First-principles data

Compound	Space group	Method	Mass density [g cm⁻³]
monoclinic C10H8Br2CuN2	C2/c	r2SCAN+rVV10	2.42
tetragonal NdPt2Ge2	I4/mmm	r²SCAN	11.8